Calculated properties

compound  symmetry  theory  remark  result
hafnium niobium copper silicide HfNbCu2Si4  P4mm, #99  r²SCAN  metallic, and in good metals electrons carry most of the heat  Wiedemann–Franz electronic thermal conductivity at 300 K 37 W m⁻¹ K⁻¹; Pugh's ductility index (B/G) 1.45; speed of sound (longitudinal) 6.44 km s⁻¹; transverse sound velocity 3.86 km s⁻¹; average sound velocity 4.27 km s⁻¹; θ_D 522 K; theoretical minimum κ_L 1.3 W m⁻¹ K⁻¹
Mg2HfIn intermetallic  P4/mmm, #123  r²SCAN  metallic, and in good metals electrons carry most of the heat  Wiedemann–Franz electronic thermal conductivity at 300 K 52 W m⁻¹ K⁻¹; Pugh's ductility index (B/G) 1.49; speed of sound (longitudinal) 4.53 km s⁻¹; transverse sound velocity 2.70 km s⁻¹; average sound velocity 2.98 km s⁻¹; θ_D 322 K; theoretical minimum κ_L 0.72 W m⁻¹ K⁻¹
Sr2MgIn3 intermetallic  Cm, #8  r²SCAN  metallic, and in good metals electrons carry most of the heat  Wiedemann–Franz electronic thermal conductivity at 300 K 19 W m⁻¹ K⁻¹; Pugh's ductility index (B/G) 1.46; speed of sound (longitudinal) 3.74 km s⁻¹; transverse sound velocity 2.24 km s⁻¹; average sound velocity 2.48 km s⁻¹; θ_D 237 K; theoretical minimum κ_L 0.47 W m⁻¹ K⁻¹
Sc5As4Se  I4/m, #87  r²SCAN  metallic, and in good metals electrons carry most of the heat  electronic thermal conductivity at 300 K from the Wiedemann–Franz law (PBEsol) 44 W m⁻¹ K⁻¹; Pugh's ductility index (B/G) 1.45; speed of sound (longitudinal) 6.00 km s⁻¹; transverse sound velocity 3.59 km s⁻¹; average sound velocity 3.98 km s⁻¹; θ_D 433 K; theoretical minimum κ_L 0.98 W m⁻¹ K⁻¹